Computed values

compound & symmetry & case & functional & result \\
\hline
Sb4S3Te3 & C2/m & biaxially strained by +2% in the (001) plane & LDA & energy relative to the unstrained structure 4.556 meV per atom; average of the two in-plane principal stresses (tension taken as positive) 1.238 GPa \\
CoNi3GeSi3 & Pm & - & PBEsol & cell volume per atom 12.0 Å3/atom \\